Computed values

Formula	System	Functional	Remark	Standard Gibbs energy change at 25 °C [kJ mol⁻¹]
aqueous conversion of [Bi(C3H4N2)(OH)(H2O)4]²⁺ (pentagonal pyramidal, singlet, ligand bound by 1 ring N, protonated at ring N) to [Bi(C3H4N2)(OH)(H2O)3]²⁺ (square pyramidal, singlet, ligand bound by 1 ring N, protonated at ring N)	balanced by liquid water; ligand, in any protonation state: pyrazole	PBE0-D3(BJ)/SMD//B3LYP-D4 with no outer waters	not checked against measurements	-2.7